| Formula | Symmetry | Case | Theory | Remark | Result |
|---|---|---|---|---|---|
| pristine Cu(111) | - | surface Cu atom (bonded to 9 Cu, and to N of the adsorbate; 0.3 Å above the adsorbate-free surface's top heavy atom; Cu-Cu 2.53 to 2.67 Å, Cu-adsorbate N 2.10 Å; one of 2 alike) beside intact adsorbed W(NtBu)2(NMe2)2, coverage = 0.67/nm2 | r²SCAN on r²SCAN+rVV10 geometries | - | ground-state Bader charge of Cu 0.09 e; Bader charge on Cu in the core-hole state, including the charge of the hole 0.58 e |
| cubic ruthenium monoaluminide (RuAl) | Pm-3m | C–vacancy defect pair (C(i)–V(Ru)) | DFT (r2SCAN) | not checked against measurements | relative formation energy of C (most stable site = 0) under extreme Ru-rich conditions, at which a native defect forms at no energy cost 1.99 eV; relative formation energy of C (most stable site = 0) under extreme Al-rich conditions, at which a native defect forms at no energy cost 1.04 eV; formation energy relative to the most stable C site, at the midpoint of the chemical potential range 1.52 eV |
| adsorbate-free AlN(10-10) | - | ordered monolayer of the carboxylic acid C19H38O2 (R-COOH → RCOO* + H*, R = octadecyl, H* on a surface anion) | optB88-vdW on rev-vdW-DF2 geometries | not checked against measurements; a small difference, which magnifies errors | reaction energy per additional molecule as coverage goes from 2.59 to 3.24 nm⁻² (negative if favourable) -6.9 eV; reaction energy per additional molecule as coverage goes from 3.24 to 4.32 nm⁻² (negative if favourable) -4.7 eV |
| amorphous oxide with a metal composition of In:Ga:Zn = 1:1:2 | - | O atom (bonded to 1 Ga and 2 Zn; 2.91 Å from the defect) at two interstitial H from a split H2 (charge 0; as one H on metal and a hydroxyl; the metals nearest to either H are Zn at 1.6 Å, Zn at 2.5 Å, In at 2.6 Å, In at 2.6 Å and In at 2.8 Å) | LAK on r²SCAN geometries | such values missed their lab check; a learned potential made the glass | ¹⁷O NMR quadrupolar coupling parameter C_Q 5.10 MHz |